Calculated properties

formula; space group; system; theory; remark; result
a-SiO2 on a-InGaZnO4; -; "Ga atom (bonded to 4 O at 1.84 to 1.97 Å; 2.0 Å from the defect's centre; 2.4 Å into the amorphous InGaZnO4 from the interface) at an O vacancy (charge +2; 2.2 Å into the amorphous InGaZnO4 from the interface) in a stack"; HSE06; "one small model of the interface; includes a wider rearrangement of the stack; an unsure alignment; the defect has rebonded away from its first site"; q_IAO(Ga) in the ground state 1.01 e
wurtzite GaN; P63mc; Fe on Ga's site next to interstitial N, net spin 4 μB at charge +2 and 3 μB at charge +1; HISS; may be a broken-symmetry spin state; "mass-weighted displacement ΔQ between charge states +2 and +1 3.17 amu^½ Å; largest atomic displacement between the +2 and +1 charge states 0.30 Å"